DFT results

* substitutionally W-doped MgZnO₂ (Pmc21, 6.25% of Zn sites, 1.3×10²¹ cm⁻³), ordered alloy, periodic array of neutral dopants, at the undoped r2SCAN lattice, site symmetry 1, no spin-orbit coupling: HSE06 on r²SCAN geometries (remark: not checked against measurements; another form is close in energy, and other methods may prefer it) calculated mean energy of the second-lowest spin-majority W d level within the gap, measured from the valence-band maximum 2.44 eV, calculated bottom of the second-lowest majority-spin W d level in the gap (above the valence band edge) 2.42 eV, calculated top of the second-lowest majority-spin W d level in the gap (above the valence band edge) 2.48 eV, second-lowest majority-spin W-d gap level occupancy 100 %, share on W of the second-lowest majority-spin W d level in the gap 31 %